DFT results

compound, case, method, remark, segregation energy from its most stable site in bulk Mo (negative if bound) (most stable site) [eV]
Ag at the Σ13 (431) symmetric tilt boundary with a [-111] tilt axis in bcc molybdenum, solute coverage 0.99 atoms/nm², PBEsol, the same calculation in r2SCAN missed its lab check, -0.68